Simulation summary

Ce2Rh6P (Fm-3m, No. 225) was studied in r2SCAN, where its theoretical VBM–CBM gap equals 0.0 eV. NaBrF6 (R-3, No. 148) was studied in r2SCAN, where its in-plane electron effective mass m*ab equals 12 m_e and its effective electron mass in the c direction equals 7.3 m_e.